Calculations on ordered ZnS0.2Se0.4Te0.4 [Cm] with PET-OMat-S (machine-learned potential) yield a bulk modulus of 51 GPa. Calculations on AgBS2 [I-42d] with r²SCAN yield a bulk modulus of 99 GPa. Calculations on Sr2AuN [R-3m] with PBEsol yield a bulk modulus of 49 GPa. With PBEsol, we obtain for RuCuAl2 [Fm-3m] a bulk modulus of 175 GPa. Calculations on Ti4RhCo [P4/mmm] with SevenNet-l3i5 (machine-learned potential) yield a bulk modulus of 158 GPa. Calculations on VMo2CrN4 [P3m1] with PBEsol yield a bulk modulus of 373 GPa. With r2SCAN+rVV10, we obtain for MnPd2O6 [P-31m] a bulk modulus of 83 GPa. With PBEsol, we obtain for Mn3Pt2Ni5 [Pmmm] a bulk modulus of 180 GPa. With PBEsol, we obtain for Fe2Co3Pt5 [P4/mmm] a bulk modulus of 243 GPa. With PET-MAD-S 1.6 (machine-learned potential), we obtain for ordered Cd0.4Hg0.4Zn0.2Se [I-4m2] a bulk modulus of 49 GPa. With PET-OMAD-S+D3(BJ) (machine-learned potential), we obtain for H3CdSI3 [P1] a bulk modulus of 12 GPa. Calculations on K2ZrCl4Br2 [I4/m] with MACE-MPA-0 (machine-learned potential) yield a bulk modulus of 7 GPa. With PBEsol, we obtain for Mn4FeNi15 [P4/mmm] a bulk modulus of 210 GPa. Calculations on MgLaGa2Al [I-4m2] with MACE-MPA-0 (machine-learned potential) yield a bulk modulus of 68 GPa. With PBEsol, we obtain for CaH2PbO2Br2 [Cm] a bulk modulus of 33 GPa. With PET-OMAD-S (machine-learned potential), we obtain for RhPt8Pd2 [C2/m] a bulk modulus of 261 GPa. Calculations on MgZrPdAg [F-43m] with PET-MAD-S 1.6 (machine-learned potential) yield a bulk modulus of 95 GPa. Calculations on RbCdInI5Br [P1] with MACE-MPA-0+D3(BJ) (machine-learned potential) (remark: doubtful: it relaxed to a cell whose proportions differ from the given one's by over 8%) yield a bulk modulus of 13 GPa. With PET-OMat-S (machine-learned potential), we obtain for V4WRu [P4/mmm] a bulk modulus of 218 GPa. Calculations on CuInSbS4 [Imma] with PET-OMat-S (machine-learned potential) yield a bulk modulus of 67 GPa. Calculations on Ba2SnBi2 [Immm] with PBEsol yield a bulk modulus of 36 GPa. With MACE-MPA-0 (machine-learned potential), we obtain for Y5RuAg4 [P4/mmm] a bulk modulus of 69 GPa. With PBEsol, we obtain for Au5Zn4Al [P4/mmm] a bulk modulus of 142 GPa. With PBEsol, we obtain for CoNi2Zn [R-3m] a bulk modulus of 198 GPa. With r²SCAN, we obtain for Ta8V3Mo [I4mm] a bulk modulus of 203 GPa. Calculations on LaIrGe2Si [I4mm] with PBEsol yield a bulk modulus of 120 GPa. Calculations on Co3Ag [P-6m2] with r²SCAN yield a bulk modulus of 166 GPa. Calculations on Ca3Mg4Y2 [P-3m1] with PBEsol yield a bulk modulus of 32 GPa. With HSE06, we obtain for Cs2ZnSnSe4 [I-42m] a bulk modulus of 19 GPa. Calculations on BaPtGaSnGe [Aem2] with PBEsol yield a bulk modulus of 75 GPa. With PET-MAD-S 1.6 (machine-learned potential), we obtain for Ti2GeN [P63/mmc] a bulk modulus of 163 GPa. Calculations on Pt2Pd8Bi [C2/m] with PBEsol yield a bulk modulus of 198 GPa.